Calculated properties

ZnPt2MgH (space group P4/mmm)
functional: PBE
average volume per atom: 13 A^3/atom